First-principles data

diamond(111), with one H on each top C atom, ordered monolayer of the alkene C10H20 (C-H* + R-CH=CH2 → C-CH2CH2R*, R = octyl), 3.65 molecules per nm², 1 per cell | rev-vdW-DF2 (remark: this kind of calculation missed its lab check) | molecular layer thickness, taken as the vertical distance from the uncoated surface's top atom to the layer's top atom, H not counted: 9.4 Å
fluorinated bixbyite-phase Y2O3(111), surface F density 9.3 nm⁻², etch step *YF3 + *O + HF(g) + H2O(g) → *YF3-F + *O-H + H2O(g) (HF splitting its H-F bond over YF3 and O, with H2O as the proton's relay), 1.94 nm² cell | rev-vdW-DF2//r²SCAN+rVV10 (remark: not checked against measurements; a better way to the gas may need less; the surface has many forms, and lower ones may exist) | E_des of the gaseous product: 0.73 eV
Ga2O3 in the amorphous phase, H atom (neighbours Ga at 1.61 Å (which has 3 O), Ga at 1.74 Å (4 O); nearest O at 2.20 and 2.37 Å; H at 2.18 Å) at an O vacancy holding two H (charge 0; as two H on metals; the missing O was bonded to 3 Ga; nearest metals Ga at 1.6 Å, Ga at 2.0 Å, Ga at 2.1 Å, Ga at 3.0 Å and Ga at 3.6 Å) | HSE06 on r²SCAN geometries (remark: such values missed their lab check, which had only other elements; a learned potential made the glass) | ²H quadrupole coupling constant C_Q: 0.102 MHz | EFG asymmetry parameter η: 0.12
a-InZnO (In:Zn = 1:2), O atom (bonded to 1 In and 3 Zn; 2.56 Å from the defect) at an O vacancy holding two H (charge 0; as two H on metals; the missing O was bonded to 2 In and 1 Zn; nearest metals Zn at 1.8 Å, In at 1.9 Å, In at 2.4 Å, In at 3.1 Å and Zn at 3.6 Å) | HSE06 on r²SCAN geometries (remark: such values missed their lab check; a learned potential made the glass; the sign means little, as η is near 1) | NQCC C_Q for ¹⁷O: -1.48 MHz
β-Si3N4(0001) with 6.0 NH2 and 6.0 NH per nm², reaction N-H* + Ge(OMe)4 → N-Ge(OMe)3* + MeOH (first ligand exchange), 1.50 nm² cell | HSE06-D3(BJ)//r²SCAN+rVV10 | E_LUMO of the reacted slab vs. vacuum (any gas-phase product removed): -0.72 eV
zincite (ZnO), substitutional Ru on the Zn site, charge 0, spin 2, about Cs symmetry, nucleus: Zn with 4 O at 1.96 to 1.98 Å, 3.13 Å from the atom with the most spin, mean of 2 alike | DFT-HSE06 (remark: the isotropic part lacks core polarization) | a_iso(⁶⁷Zn): -0.86 MHz | ⁶⁷Zn dipolar hyperfine coupling T (A∥ = a_iso + 2T): -0.16 MHz
(Sc_Mg)_2(V_Mg)_1 in rock-salt MgO, 16-f.u. cell, lowest arrangement found, stress-free, space group Fmm2 | r²SCAN+rVV10 (remark: not checked against measurements) | fractional contribution of oxygen to the valence band edge: 0.97 | Sc character of the CBM: 0.82 | O character of the CBM: 0.15
Co_4 cluster on the clean m-ZrO2(-111) surface, lowest form found, unreacted with the surface | DFT-PBEsol (remark: the same calculation in r2SCAN+rVV10 missed its lab check; rests on an intact structure that is metastable against reacting with the surface) | per-atom dissociation energy of the supported cluster into isolated adatoms: 1.64 eV | adatom detachment energy (one atom, final state an isolated adatom): 2.17 eV
tetragonal rutile SnO2, O vacancy complexed with substitutional Zn on the Sn site, charge +1, spin 1/2, about Cs symmetry, nucleus: O with 2 Sn at 2.15 to 2.17 Å and 1 Zn at 2.30 Å, with the most spin | DD-PBE0 on HSE06 geometries | isotropic hyperfine interaction with the oxygen-17 nucleus: -51.1 MHz | ¹⁷O dipolar hyperfine coupling T (A∥ = a_iso + 2T): -134 MHz | eQV_zz/h at the ¹⁷O nucleus: -13.9 MHz | ∫(ρ↑ − ρ↓) dV over the atom's Voronoi cell: 0.921 electrons
rhombohedral Sb2Te3 (R-3m), W interstitial, in the growth that favours it most, with chemical potentials relative to the elements of 0 eV for W | r²SCAN+rVV10 with HSE06 band edges (remark: an unsure finite-size correction; a lower state may be missing; the defect may not keep this charge in a larger cell; not checked against measurements) | formation energy at the VBM for charge state -2: 3.93 eV
bilayer of MoSiGeN4 (N-Si-N-Mo-N-Ge-N from the bottom) in AbBcBbA AcCbCcA stacking, sites lettered from the bottom, anions in capitals | HSE06-D3(BJ) on r²SCAN+rVV10 geometries (remark: not checked against measurements; sensitive to the layer spacing, which this method didn't relax) | ΔE relative to AbBcBbA BaAcAaB stacking: 121.92 meV per unit cell
the reaction NiCp(NO)* → Ni(cyclo[CCHCHCHCH])(NO)* + H* on Si-terminated NiSi2(111) precovered with 2.6 N(CH3)2 per nm², 1.15 nm² cell | r²SCAN+rVV10//rev-vdW-DF2 (remark: the same calculation in rev-vdW-DF2 missed its lab check on clean surfaces' barriers; the barrier may be too low, as DFT didn't follow the whole path; it binds differently on the clean surface) | ΔEa,app (covered − clean), with gas-phase reference states: 0.39 eV
a-In–Ga–Zn–O with cation ratio In:Ga:Zn = 1:4:1, O atom (bonded to 3 Ga; 3.20 Å from the defect) at interstitial H (charge +1; as a hydroxyl; nearest metals Zn at 2.4 Å, Ga at 2.6 Å, In at 2.7 Å, Ga at 2.9 Å and Ga at 3.3 Å) | LAK on r²SCAN geometries (remark: such values missed their lab check; a learned potential made the glass) | NQCC C_Q for ¹⁷O: 3.90 MHz
zircon-type HfSiO4, substitutional Ni on the Hf site, net spin 3 μB at charge +1 and 2 μB at charge 0 | DD-r²SCAN (remark: such values missed their lab check) | reorganization energy in charge state +1, from the optimized geometry of charge state 0: 0.98 eV | SHR in charge state +1, from the geometry of charge state 0: 20 | effective vibrational quantum ħΩ at charge +1 along the generalized coordinate Q between charge states +1 and 0: 41 meV | reorganization energy in charge state 0, from the optimized geometry of charge state +1: 1.03 eV | SHR in charge state 0, from the geometry of charge state +1: 21 | effective vibrational quantum ħΩ at charge 0 along the generalized coordinate Q between charge states +1 and 0: 41 meV
Si4O5N2 glass, reaction Si-O + H2 → Si-H + H-O of one molecule with one Si-O bond, lowest found in a search over such bonds | r²SCAN on r²SCAN+rVV10 geometries (remark: the same calculation in r2SCAN+rVV10 missed its lab check on reaction energies; a learned potential made the glass) | reaction energy relative to the gas-phase molecule and the pristine glass (negative = exothermic): -0.08 eV
gas-phase ion-pair formation e⁻ + Sc(OH)(OEt)2 → Sc(OH)(OEt)⁺ + OEt⁻ + e⁻ | B2GP-PLYP-D3(BJ)//ωB97X-D3(BJ) (remark: not checked against measurements) | minimum energy thermochemically required for the reaction at 0 K: 9.13 eV